Formula & Space group & Functional & Remark & Cu2HfBr6–Li2HfBr6 mixing energy (R-3 endmembers as reference) [meV/atom] \\
\hline
rhombohedral HfCuLiBr6 & R3, #146 & r2SCAN & doubtful: the cell and its end members may not have kept one structure & 3.511 \\